First-principles data

HSE06 on r2SCAN+rVV10 geometries run on isolated slab with 6 metal-atom layers built from bulk ferroelectric Pca21 HfO2 in the (001) orientation, polar axis c, with 2 × (OH⁻ added on the positive face and H⁺ added on the negative face) per 26 Å² cell, faces named by its polarization as cut (remark: not checked against measurements; the film left that phase as it relaxed, and what it became depends on the search; sensitive to the arrangement of H) finished: vacuum level (VL) offset of the +P face with respect to the −P face = 0.00 eV
LDA on r2SCAN+rVV10 geometries run on a free-standing (101) film of 8 cation layers cut from polar orthorhombic (Pca21) ZrO2, polar axis c, at +1.5% biaxial strain, bare (remark: not checked against measurements; it may have no barrier to the lower form; only metastable) finished: vacuum level (VL) offset of the +P face with respect to the −P face = -1.16 eV
r2SCAN+rVV10 run on isolated slab with 6 metal-atom layers built from bulk ferroelectric Pca21 Hf0.5Zr0.5O2 in the (100) orientation, polar axis c, Hf and Zr in alternate planes, with 1 NH3 taken up on each face per 26 Å² cell (remark: not checked against measurements; sensitive to the arrangement of H) finished: vacuum level (VL) offset of the +P face with respect to the −P face = -0.23 eV, ionisation energy minus that of the adsorbate-free film (taken from the bulk valence band edge, mean of both sides) = -1.18 eV
r2SCAN on r2SCAN+rVV10 geometries run on wurtzite AlN (0001) slab model (space group P63mc, 10 cation layers, no substrate), bare (remark: not checked against measurements; unsure, as the film's gap is nearly or fully closed in r2SCAN+rVV10) finished: vacuum level (VL) offset of the +P face with respect to the −P face = -2.41 eV